- TiN: RPBE + Boltzmann transport (remark: the same calculation in r2SCAN missed its lab check) resistivity due to electron-phonon scattering at 295 K 18.0 μΩ·cm, resistivity due to electron-phonon scattering at 373 K 24.1 μΩ·cm